Formula  Symmetry  Method  Result
InGeAs  Imm2  r2SCAN+rVV10  density ρ 5.52 g cm⁻³; E_compound − E_competing phases 71 meV per atom; cohesive energy per atom 3.43 eV/atom
Mg7In5  C2/m  r2SCAN  density ρ 4.46 g cm⁻³; E_compound − E_competing phases 46 meV per atom; cohesive energy per atom 2.08 eV/atom; N(EF) 0.38 per eV per atom